Calculated properties

When Pt4La3Ge2Si2 (Immm) is calculated with r²SCAN, the elastic constant (C11) is 152 GPa, the elastic constant (C12) is 71.9 GPa, the elastic constant (C13) is 93.4 GPa, the elastic constant (C22) is 191 GPa, the elastic constant (C23) is 115 GPa and the elastic constant (C33) is 191 GPa.

We ran r²SCAN on the calcium platinum silicide Ca3Pt7Si4 (C2/m) and found that its elastic constant (C11) is 214 GPa, its elastic constant (C12) is 101 GPa, its elastic constant (C13) is 103 GPa, its elastic constant (C22) is 190 GPa, its elastic constant (C23) is 105 GPa and its elastic constant (C33) is 223 GPa.